Simulation summary

| crystal | space group | method | net moment [μB per atom] |
|---|---|---|---|
| Y3Sb5O12 | #217 | HSE06 | 0.0 |